With r²SCAN, we obtain for Hf4InGe7 (I-4m2) an interband contribution to ε2 at 3 eV of 21 and an interband contribution to ε2 at 5 eV of 13.
Calculations on monoclinic AgAuTeS3 (P2_1/m) with r²SCAN yield an interband contribution to ε2 at 0.5 eV of 0.00, an interband contribution to ε2 at 0.75 eV of 0.02, an interband contribution to ε2 at 1 eV of 2.1, an interband contribution to ε2 at 1.25 eV of 6.1, an interband contribution to ε2 at 1.5 eV of 8.9 and an interband contribution to ε2 at 2 eV of 8.2.
With r²SCAN, we obtain for cubic CaIr4As12 (Im-3) an interband contribution to ε2 at 0.5 eV of 33, an interband contribution to ε2 at 0.75 eV of 17, an interband contribution to ε2 at 1 eV of 4.1, an interband contribution to ε2 at 1.25 eV of 5.2, an interband contribution to ε2 at 1.5 eV of 3.2 and an interband contribution to ε2 at 2 eV of 6.1.
Calculations on trigonal Ba3SrTe2O9 (P-3m1) with r²SCAN yield an interband contribution to ε2 at 0.5 eV of 9.0, an interband contribution to ε2 at 0.75 eV of 6.7, an interband contribution to ε2 at 1 eV of 6.6, an interband contribution to ε2 at 1.25 eV of 6.3, an interband contribution to ε2 at 1.5 eV of 4.3 and an interband contribution to ε2 at 2 eV of 1.4.
With r²SCAN, we obtain for Mg2ZnGa (P4/mmm) an interband contribution to ε2 at 0.5 eV of 75, an interband contribution to ε2 at 0.75 eV of 55, an interband contribution to ε2 at 1 eV of 31, an interband contribution to ε2 at 1.25 eV of 21, an interband contribution to ε2 at 1.5 eV of 13 and an interband contribution to ε2 at 2 eV of 5.0.
Calculations on monoclinic Sc6Bi3Sb2Te (C2/m) with r2SCAN+rVV10 yield an interband contribution to ε2 at 3 eV of 14 and an interband contribution to ε2 at 5 eV of 7.8.
With r²SCAN, we obtain for tetragonal PdPt9Zn2 (P4/mmm) an interband contribution to ε2 at 0.5 eV of 150, an interband contribution to ε2 at 0.75 eV of 101, an interband contribution to ε2 at 1 eV of 71, an interband contribution to ε2 at 1.25 eV of 47, an interband contribution to ε2 at 1.5 eV of 34 and an interband contribution to ε2 at 2 eV of 22.
With r²SCAN, we obtain for monoclinic Sr3Mg2Ag4 (C2/m) an interband contribution to ε2 at 0.5 eV of 70, an interband contribution to ε2 at 0.75 eV of 39, an interband contribution to ε2 at 1 eV of 29, an interband contribution to ε2 at 1.25 eV of 22, an interband contribution to ε2 at 1.5 eV of 17 and an interband contribution to ε2 at 2 eV of 9.7.
Calculations on tetragonal FeIr3 (I4/mmm) with r²SCAN yield an interband contribution to ε2 at 3 eV of 23 and an interband contribution to ε2 at 5 eV of 8.5.
Calculations on orthorhombic CaY2CuAu2In3 (Amm2) with r²SCAN yield an interband contribution to ε2 at 0.5 eV of 26, an interband contribution to ε2 at 0.75 eV of 27, an interband contribution to ε2 at 1 eV of 45, an interband contribution to ε2 at 1.25 eV of 44, an interband contribution to ε2 at 1.5 eV of 27 and an interband contribution to ε2 at 2 eV of 19.
With r²SCAN, we obtain for orthorhombic NbPt4 (Imma) an interband contribution to ε2 at 0.5 eV of 61, an interband contribution to ε2 at 0.75 eV of 62, an interband contribution to ε2 at 1 eV of 45, an interband contribution to ε2 at 1.25 eV of 37, an interband contribution to ε2 at 1.5 eV of 38 and an interband contribution to ε2 at 2 eV of 40.
Calculations on rhombohedral ScTiP2 (R-3m) with r²SCAN yield an interband contribution to ε2 at 3 eV of 13 and an interband contribution to ε2 at 5 eV of 9.9.
With r²SCAN, we obtain for tetragonal Hf4IrAu (P4/mmm) an interband contribution to ε2 at 3 eV of 16 and an interband contribution to ε2 at 5 eV of 11.
With r2SCAN+rVV10, we obtain for tetragonal Cs2Ag2Cl5 (P4/mmm) an interband contribution to ε2 at 3 eV of 0.03 and an interband contribution to ε2 at 5 eV of 1.2.
Calculations on monoclinic PaRuGa2 (P2_1/m) with r²SCAN yield an interband contribution to ε2 at 0.5 eV of 46, an interband contribution to ε2 at 0.75 eV of 33, an interband contribution to ε2 at 1 eV of 27, an interband contribution to ε2 at 1.25 eV of 24, an interband contribution to ε2 at 1.5 eV of 24 and an interband contribution to ε2 at 2 eV of 28.
With r²SCAN, we obtain for orthorhombic LaMg2Ni (Cmcm) an interband contribution to ε2 at 0.5 eV of 61, an interband contribution to ε2 at 0.75 eV of 44, an interband contribution to ε2 at 1 eV of 30, an interband contribution to ε2 at 1.25 eV of 24, an interband contribution to ε2 at 1.5 eV of 26 and an interband contribution to ε2 at 2 eV of 25.
Calculations on tetragonal NiAu6Zn (P4/mmm) with r²SCAN yield an interband contribution to ε2 at 0.5 eV of 73, an interband contribution to ε2 at 0.75 eV of 37, an interband contribution to ε2 at 1 eV of 27, an interband contribution to ε2 at 1.25 eV of 21, an interband contribution to ε2 at 1.5 eV of 17 and an interband contribution to ε2 at 2 eV of 11.
Calculations on tetragonal TiNi4Pt3 (I4/mmm) with r²SCAN yield an interband contribution to ε2 at 0.5 eV of 119, an interband contribution to ε2 at 0.75 eV of 96, an interband contribution to ε2 at 1 eV of 70, an interband contribution to ε2 at 1.25 eV of 51, an interband contribution to ε2 at 1.5 eV of 45 and an interband contribution to ε2 at 2 eV of 30.
With r²SCAN, we obtain for tetragonal NiRh3 (P4/mmm) an interband contribution to ε2 at 3 eV of 15 and an interband contribution to ε2 at 5 eV of 4.1.
Calculations on Sc4CuAuC2 (P-6m2) with r²SCAN yield an interband contribution to ε2 at 0.5 eV of 51, an interband contribution to ε2 at 0.75 eV of 28, an interband contribution to ε2 at 1 eV of 8.2, an interband contribution to ε2 at 1.25 eV of 8.4, an interband contribution to ε2 at 1.5 eV of 6.8 and an interband contribution to ε2 at 2 eV of 20.
With r²SCAN, we obtain for tetragonal YNi2Ge2 (I4/mmm) an interband contribution to ε2 at 3 eV of 9.7 and an interband contribution to ε2 at 5 eV of 9.9.
Calculations on Sr2CaAg2Al7 (R-3m) with r²SCAN yield an interband contribution to ε2 at 0.5 eV of 75, an interband contribution to ε2 at 0.75 eV of 41, an interband contribution to ε2 at 1 eV of 30, an interband contribution to ε2 at 1.25 eV of 22, an interband contribution to ε2 at 1.5 eV of 22 and an interband contribution to ε2 at 2 eV of 19.
Calculations on orthorhombic Y2RhCu (Amm2) with r²SCAN yield an interband contribution to ε2 at 0.5 eV of 39, an interband contribution to ε2 at 0.75 eV of 41, an interband contribution to ε2 at 1 eV of 28, an interband contribution to ε2 at 1.25 eV of 34, an interband contribution to ε2 at 1.5 eV of 22 and an interband contribution to ε2 at 2 eV of 16.
With r²SCAN, we obtain for orthorhombic Hf2ZrS (Cmcm) an interband contribution to ε2 at 0.5 eV of 59, an interband contribution to ε2 at 0.75 eV of 46, an interband contribution to ε2 at 1 eV of 37, an interband contribution to ε2 at 1.25 eV of 33, an interband contribution to ε2 at 1.5 eV of 30 and an interband contribution to ε2 at 2 eV of 22.
Calculations on tetragonal Sr2MgIr3As4 (P-4m2) with r²SCAN yield an interband contribution to ε2 at 3 eV of 6.0 and an interband contribution to ε2 at 5 eV of 7.5.
With r²SCAN, we obtain for trigonal HfTaN (P3m1) an interband contribution to ε2 at 3 eV of 13 and an interband contribution to ε2 at 5 eV of 7.9.
With r²SCAN, we obtain for orthorhombic Sr2PtIrN2 (Pmmm) an interband contribution to ε2 at 3 eV of 6.1 and an interband contribution to ε2 at 5 eV of 3.1.
Calculations on hexagonal Nd3Co13B2 (P6/mmm) with r²SCAN yield an interband contribution to ε2 at 0.5 eV of 87, an interband contribution to ε2 at 0.75 eV of 68, an interband contribution to ε2 at 1 eV of 53, an interband contribution to ε2 at 1.25 eV of 36, an interband contribution to ε2 at 1.5 eV of 30 and an interband contribution to ε2 at 2 eV of 21.
With r²SCAN, we obtain for monoclinic Zr2GaSn (P2_1/m) an interband contribution to ε2 at 0.5 eV of 23, an interband contribution to ε2 at 0.75 eV of 26, an interband contribution to ε2 at 1 eV of 26, an interband contribution to ε2 at 1.25 eV of 21, an interband contribution to ε2 at 1.5 eV of 21 and an interband contribution to ε2 at 2 eV of 17.
Calculations on Ta5Nb6W (Immm) with r²SCAN yield an interband contribution to ε2 at 3 eV of 20 and an interband contribution to ε2 at 5 eV of 23.
Calculations on orthorhombic Ag4PoSe (Amm2) with r²SCAN yield an interband contribution to ε2 at 0.5 eV of 7.3, an interband contribution to ε2 at 0.75 eV of 7.7, an interband contribution to ε2 at 1 eV of 11, an interband contribution to ε2 at 1.25 eV of 12, an interband contribution to ε2 at 1.5 eV of 10 and an interband contribution to ε2 at 2 eV of 8.0.
Calculations on CaRu4P12 (Im-3) with r²SCAN yield an interband contribution to ε2 at 3 eV of 16 and an interband contribution to ε2 at 5 eV of 16.